Relaxed structures from a DFT study of CH3I adsorbed on Al-terminated Ni2Al3(10-11)

They can include metastable forms and reference structures, such as a clean host or a free molecule. Learned potentials proposed many of the starting structures, and made any amorphous part.

A slab (Al60CH3INi30), relaxed in rev-vdW-DF2 with the first 50 atoms held:
95
Lattice="11.7163 0 0 -5.5533 10.3166 0 0 0 27.5" pbc="T T F"
Al 5.361 1.13 6
Al 1.908 3.193 6
Al -1.546 5.256 6
Al 6.716 7.32 6
Al 3.262 9.383 6
Al 2.685 0.572 6.108
Al 8.154 1.882 6.054
Al -0.769 2.635 6.108
Al 4.7 3.946 6.054
Al 7.493 4.698 6.108
Al 1.246 6.009 6.054
Al 4.039 6.762 6.108
Al -2.208 8.072 6.054
Al 0.585 8.825 6.108
Al 6.055 10.136 6.054
Ni 9.837 0.777 7.418
Ni 6.383 2.841 7.418
Ni 2.929 4.904 7.418
Ni -0.524 6.967 7.418
Ni -3.978 9.031 7.418
Ni 7.162 0.221 7.528
Ni 3.708 2.284 7.528
Ni 0.254 4.348 7.528
Ni -3.2 6.411 7.528
Ni 5.063 8.474 7.528
Al 2.598 0.427 8.839
Al -0.856 2.49 8.839
Al 7.407 4.553 8.839
Al 3.953 6.617 8.839
Al 0.499 8.68 8.839
Al 5.391 1.179 8.892
Al 8.184 1.932 8.946
Al 1.937 3.243 8.892
Al 4.73 3.995 8.946
Al -1.517 5.306 8.892
Al 1.276 6.059 8.946
Al 6.746 7.369 8.892
Al -2.178 8.122 8.946
Al 3.292 9.433 8.892
Al 6.085 10.185 8.946
Ni 7.074 0.074 10.257
Ni 3.62 2.138 10.257
Ni 0.166 4.201 10.257
Ni -3.287 6.264 10.257
Ni 4.975 8.328 10.257
Ni 0.945 1.582 10.366
Ni 9.207 3.645 10.366
Ni 5.753 5.708 10.366
Ni 2.299 7.771 10.366
Ni -1.155 9.835 10.366
Al 8.102 1.797 11.643
Al 4.647 3.865 11.642
Al 1.19 5.933 11.646
Al 6.015 10.052 11.642
Al 2.604 0.445 11.706
Al -0.842 2.509 11.707
Al 7.423 4.588 11.726
Al 3.96 6.636 11.714
Al -2.259 7.976 11.66
Al 5.411 1.223 11.761
Al 1.959 3.284 11.778
Al -1.485 5.342 11.756
Al 6.765 7.414 11.768
Al 0.533 8.727 11.754
Al 3.327 9.472 11.763
Ni 0.827 1.395 13.211
Ni 9.094 3.467 13.185
Ni 5.639 5.518 13.205
Ni -0.497 7.051 13.247
Ni 2.188 7.589 13.212
Ni -1.26 9.654 13.159
Ni 9.897 0.863 13.264
Ni 6.43 2.917 13.258
Ni 2.975 4.993 13.287
Ni -3.91 9.105 13.284
Al 2.744 0.654 14.449
Al 8.015 1.641 14.429
Al 4.525 3.63 14.41
Al -1.615 5.278 14.444
Al 1.053 5.743 14.422
Al 5.867 9.804 14.399
Al 5.399 1.06 14.456
Al -0.734 2.732 14.456
Al 1.882 3.181 14.486
Al 7.504 4.713 14.508
Al 4.107 6.87 14.456
Al 6.771 7.262 14.461
Al -2.298 7.904 14.548
Al 3.192 9.395 14.46
Al 0.568 8.803 14.59
I -1.555 8.494 17.211
H -4.233 8.555 17.881
H -3.629 6.842 17.964
C -3.456 7.882 18.254
H -3.269 8.002 19.323

A slab (Al60CH3INi30), relaxed in rev-vdW-DF2 with the first 50 atoms held:
95
Lattice="11.7163 0 0 -5.5533 10.3166 0 0 0 27.5" pbc="T T F"
Al 5.361 1.13 6
Al 1.908 3.193 6
Al -1.546 5.256 6
Al 6.716 7.32 6
Al 3.262 9.383 6
Al 2.685 0.572 6.108
Al 8.154 1.882 6.054
Al -0.769 2.635 6.108
Al 4.7 3.946 6.054
Al 7.493 4.698 6.108
Al 1.246 6.009 6.054
Al 4.039 6.762 6.108
Al -2.208 8.072 6.054
Al 0.585 8.825 6.108
Al 6.055 10.136 6.054
Ni 9.837 0.777 7.418
Ni 6.383 2.841 7.418
Ni 2.929 4.904 7.418
Ni -0.524 6.967 7.418
Ni -3.978 9.031 7.418
Ni 7.162 0.221 7.528
Ni 3.708 2.284 7.528
Ni 0.254 4.348 7.528
Ni -3.2 6.411 7.528
Ni 5.063 8.474 7.528
Al 2.598 0.427 8.839
Al -0.856 2.49 8.839
Al 7.407 4.553 8.839
Al 3.953 6.617 8.839
Al 0.499 8.68 8.839
Al 5.391 1.179 8.892
Al 8.184 1.932 8.946
Al 1.937 3.243 8.892
Al 4.73 3.995 8.946
Al -1.517 5.306 8.892
Al 1.276 6.059 8.946
Al 6.746 7.369 8.892
Al -2.178 8.122 8.946
Al 3.292 9.433 8.892
Al 6.085 10.185 8.946
Ni 7.074 0.074 10.257
Ni 3.62 2.138 10.257
Ni 0.166 4.201 10.257
Ni -3.287 6.264 10.257
Ni 4.975 8.328 10.257
Ni 0.945 1.582 10.366
Ni 9.207 3.645 10.366
Ni 5.753 5.708 10.366
Ni 2.299 7.771 10.366
Ni -1.155 9.835 10.366
Al 8.109 1.798 11.642
Al 4.65 3.86 11.643
Al 1.191 5.934 11.642
Al 6.015 10.05 11.646
Al -0.842 2.506 11.714
Al 7.429 4.584 11.726
Al 3.963 6.638 11.707
Al -2.268 7.981 11.66
Al 0.512 8.694 11.706
Al 2.623 0.479 11.754
Al 5.42 1.218 11.761
Al 1.955 3.292 11.763
Al -1.486 5.344 11.768
Al 6.762 7.415 11.756
Al 3.318 9.472 11.778
Ni 0.837 1.397 13.212
Ni 9.094 3.454 13.205
Ni 5.65 5.525 13.185
Ni 2.191 7.58 13.211
Ni -3.918 9.094 13.247
Ni -1.264 9.656 13.159
Ni 9.894 0.859 13.287
Ni 6.428 2.918 13.258
Ni 2.976 4.997 13.264
Ni -0.491 7.062 13.284
Al 7.959 1.578 14.41
Al 4.554 3.708 14.428
Al 1.043 5.686 14.399
Al 6.767 7.27 14.444
Al 0.63 8.916 14.449
Al 5.913 9.839 14.422
Al 5.282 1.13 14.456
Al -0.706 2.746 14.456
Al 1.951 3.137 14.46
Al 7.501 4.715 14.508
Al -1.623 5.277 14.461
Al 4.108 6.838 14.456
Al -2.312 7.913 14.548
Al 3.263 9.355 14.486
Al 2.674 0.546 14.59
I -2.145 8.841 17.213
H -2.6 6.225 17.946
H -0.807 6.523 17.889
C -1.777 6.876 18.251
H -1.777 7.093 19.322

A slab (Al60CH3INi30), relaxed in rev-vdW-DF2 with the first 50 atoms held:
95
Lattice="11.7163 0 0 -5.5533 10.3166 0 0 0 27.5" pbc="T T F"
Al 5.361 1.13 6
Al 1.908 3.193 6
Al -1.546 5.256 6
Al 6.716 7.32 6
Al 3.262 9.383 6
Al 2.685 0.572 6.108
Al 8.154 1.882 6.054
Al -0.769 2.635 6.108
Al 4.7 3.946 6.054
Al 7.493 4.698 6.108
Al 1.246 6.009 6.054
Al 4.039 6.762 6.108
Al -2.208 8.072 6.054
Al 0.585 8.825 6.108
Al 6.055 10.136 6.054
Ni 9.837 0.777 7.418
Ni 6.383 2.841 7.418
Ni 2.929 4.904 7.418
Ni -0.524 6.967 7.418
Ni -3.978 9.031 7.418
Ni 7.162 0.221 7.528
Ni 3.708 2.284 7.528
Ni 0.254 4.348 7.528
Ni -3.2 6.411 7.528
Ni 5.063 8.474 7.528
Al 2.598 0.427 8.839
Al -0.856 2.49 8.839
Al 7.407 4.553 8.839
Al 3.953 6.617 8.839
Al 0.499 8.68 8.839
Al 5.391 1.179 8.892
Al 8.184 1.932 8.946
Al 1.937 3.243 8.892
Al 4.73 3.995 8.946
Al -1.517 5.306 8.892
Al 1.276 6.059 8.946
Al 6.746 7.369 8.892
Al -2.178 8.122 8.946
Al 3.292 9.433 8.892
Al 6.085 10.185 8.946
Ni 7.074 0.074 10.257
Ni 3.62 2.138 10.257
Ni 0.166 4.201 10.257
Ni -3.287 6.264 10.257
Ni 4.975 8.328 10.257
Ni 0.945 1.582 10.366
Ni 9.207 3.645 10.366
Ni 5.753 5.708 10.366
Ni 2.299 7.771 10.366
Ni -1.155 9.835 10.366
Al 8.106 1.798 11.638
Al 4.649 3.86 11.647
Al 1.195 5.927 11.638
Al -2.257 7.986 11.632
Al 6.002 10.051 11.632
Al 2.609 0.445 11.704
Al -0.838 2.515 11.721
Al 7.418 4.573 11.715
Al 3.964 6.637 11.715
Al 0.512 8.707 11.721
Al 5.422 1.218 11.766
Al 1.957 3.288 11.766
Al -1.495 5.343 11.769
Al 6.767 7.406 11.771
Al 3.314 9.47 11.769
Ni 0.838 1.382 13.202
Ni 9.097 3.453 13.203
Ni 5.639 5.518 13.213
Ni 2.183 7.584 13.203
Ni -3.931 9.109 13.235
Ni -1.28 9.646 13.202
Ni 9.88 0.855 13.263
Ni 6.429 2.922 13.266
Ni 2.979 4.983 13.266
Ni -0.476 7.041 13.263
Al 7.985 1.603 14.415
Al 4.529 3.658 14.435
Al 1.081 5.728 14.415
Al -2.385 7.77 14.394
Al 5.872 9.836 14.394
Al 2.712 0.617 14.489
Al 5.35 1.102 14.465
Al -0.729 2.678 14.481
Al 1.888 3.17 14.465
Al 7.539 4.765 14.473
Al -1.55 5.221 14.475
Al 4.076 6.834 14.473
Al 6.703 7.298 14.486
Al 0.605 8.88 14.482
Al 3.232 9.363 14.475
I -3.411 9.989 17.164
H 2.607 2.199 18.018
H 4.148 1.246 18.081
C 3.085 1.27 18.34
H 2.902 1.043 19.393

A slab (Al60CH3INi30), relaxed in rev-vdW-DF2 with the first 50 atoms held:
95
Lattice="11.7163 0 0 -5.5533 10.3166 0 0 0 27.5" pbc="T T F"
Al 5.361 1.13 6
Al 1.908 3.193 6
Al -1.546 5.256 6
Al 6.716 7.32 6
Al 3.262 9.383 6
Al 2.685 0.572 6.108
Al 8.154 1.882 6.054
Al -0.769 2.635 6.108
Al 4.7 3.946 6.054
Al 7.493 4.698 6.108
Al 1.246 6.009 6.054
Al 4.039 6.762 6.108
Al -2.208 8.072 6.054
Al 0.585 8.825 6.108
Al 6.055 10.136 6.054
Ni 9.837 0.777 7.418
Ni 6.383 2.841 7.418
Ni 2.929 4.904 7.418
Ni -0.524 6.967 7.418
Ni -3.978 9.031 7.418
Ni 7.162 0.221 7.528
Ni 3.708 2.284 7.528
Ni 0.254 4.348 7.528
Ni -3.2 6.411 7.528
Ni 5.063 8.474 7.528
Al 2.598 0.427 8.839
Al -0.856 2.49 8.839
Al 7.407 4.553 8.839
Al 3.953 6.617 8.839
Al 0.499 8.68 8.839
Al 5.391 1.179 8.892
Al 8.184 1.932 8.946
Al 1.937 3.243 8.892
Al 4.73 3.995 8.946
Al -1.517 5.306 8.892
Al 1.276 6.059 8.946
Al 6.746 7.369 8.892
Al -2.178 8.122 8.946
Al 3.292 9.433 8.892
Al 6.085 10.185 8.946
Ni 7.074 0.074 10.257
Ni 3.62 2.138 10.257
Ni 0.166 4.201 10.257
Ni -3.287 6.264 10.257
Ni 4.975 8.328 10.257
Ni 0.945 1.582 10.366
Ni 9.207 3.645 10.366
Ni 5.753 5.708 10.366
Ni 2.299 7.771 10.366
Ni -1.155 9.835 10.366
Al 8.099 1.808 11.642
Al 1.207 5.923 11.646
Al -2.253 7.988 11.642
Al 6.005 10.05 11.643
Al 2.621 0.458 11.726
Al -0.846 2.511 11.707
Al 4.64 3.854 11.66
Al 7.421 4.567 11.707
Al 0.512 8.696 11.714
Al 5.422 1.218 11.768
Al 1.954 3.288 11.755
Al -1.49 5.345 11.778
Al 3.978 6.67 11.755
Al 6.775 7.408 11.76
Al 3.31 9.482 11.763
Ni 0.842 1.398 13.186
Ni 9.099 3.453 13.211
Ni 2.99 4.967 13.247
Ni 5.645 5.53 13.159
Ni 2.191 7.587 13.212
Ni -1.267 9.644 13.204
Ni 9.884 0.871 13.264
Ni 6.417 2.936 13.284
Ni -0.467 7.049 13.287
Ni -3.933 9.108 13.257
Al 7.951 1.559 14.399
Al 1.961 3.143 14.443
Al 1.104 5.712 14.422
Al -2.402 7.768 14.41
Al 5.909 9.899 14.428
Al 2.692 0.587 14.508
Al 5.284 1.151 14.461
Al -0.7 2.713 14.455
Al 4.597 3.789 14.55
Al 7.537 4.789 14.45
Al -1.546 5.229 14.486
Al 6.636 7.321 14.454
Al 0.649 8.937 14.456
Al 3.307 9.327 14.46
Al 4.027 6.734 14.594
I 4.77 4.723 17.211
H 4.427 2.081 17.923
H 6.204 2.469 17.914
C 5.209 2.772 18.251
H 5.171 2.983 19.323

A slab (Al60CH3INi30), relaxed in rev-vdW-DF2 with the first 50 atoms held:
95
Lattice="11.7163 0 0 -5.5533 10.3166 0 0 0 27.5" pbc="T T F"
Al 5.361 1.13 6
Al 1.908 3.193 6
Al -1.546 5.256 6
Al 6.716 7.32 6
Al 3.262 9.383 6
Al 2.685 0.572 6.108
Al 8.154 1.882 6.054
Al -0.769 2.635 6.108
Al 4.7 3.946 6.054
Al 7.493 4.698 6.108
Al 1.246 6.009 6.054
Al 4.039 6.762 6.108
Al -2.208 8.072 6.054
Al 0.585 8.825 6.108
Al 6.055 10.136 6.054
Ni 9.837 0.777 7.418
Ni 6.383 2.841 7.418
Ni 2.929 4.904 7.418
Ni -0.524 6.967 7.418
Ni -3.978 9.031 7.418
Ni 7.162 0.221 7.528
Ni 3.708 2.284 7.528
Ni 0.254 4.348 7.528
Ni -3.2 6.411 7.528
Ni 5.063 8.474 7.528
Al 2.598 0.427 8.839
Al -0.856 2.49 8.839
Al 7.407 4.553 8.839
Al 3.953 6.617 8.839
Al 0.499 8.68 8.839
Al 5.391 1.179 8.892
Al 8.184 1.932 8.946
Al 1.937 3.243 8.892
Al 4.73 3.995 8.946
Al -1.517 5.306 8.892
Al 1.276 6.059 8.946
Al 6.746 7.369 8.892
Al -2.178 8.122 8.946
Al 3.292 9.433 8.892
Al 6.085 10.185 8.946
Ni 7.074 0.074 10.257
Ni 3.62 2.138 10.257
Ni 0.166 4.201 10.257
Ni -3.287 6.264 10.257
Ni 4.975 8.328 10.257
Ni 0.945 1.582 10.366
Ni 9.207 3.645 10.366
Ni 5.753 5.708 10.366
Ni 2.299 7.771 10.366
Ni -1.155 9.835 10.366
Al 8.107 1.798 11.638
Al 4.649 3.86 11.647
Al 1.195 5.927 11.639
Al -2.257 7.986 11.632
Al 6.002 10.051 11.632
Al 2.609 0.445 11.704
Al -0.838 2.515 11.721
Al 7.418 4.573 11.715
Al 3.964 6.637 11.715
Al 0.512 8.707 11.721
Al 5.422 1.218 11.766
Al 1.957 3.288 11.766
Al -1.495 5.343 11.769
Al 6.767 7.405 11.772
Al 3.314 9.469 11.77
Ni 0.838 1.382 13.202
Ni 9.097 3.453 13.203
Ni 5.639 5.518 13.214
Ni 2.183 7.584 13.203
Ni -3.932 9.109 13.235
Ni -1.28 9.646 13.203
Ni 9.879 0.855 13.263
Ni 6.429 2.922 13.266
Ni 2.979 4.983 13.266
Ni -0.476 7.041 13.263
Al 7.985 1.603 14.416
Al 4.528 3.658 14.435
Al 1.081 5.728 14.416
Al -2.385 7.77 14.395
Al 5.872 9.836 14.394
Al 2.712 0.618 14.489
Al 5.35 1.102 14.465
Al -0.729 2.678 14.482
Al 1.888 3.17 14.465
Al 7.539 4.765 14.472
Al -1.549 5.221 14.474
Al 4.076 6.834 14.473
Al 6.703 7.299 14.486
Al 0.605 8.881 14.482
Al 3.232 9.363 14.475
I -3.414 10 17.166
H 4.118 1.309 18.044
H 2.547 2.213 18.038
C 3.064 1.296 18.334
H 2.919 1.052 19.39
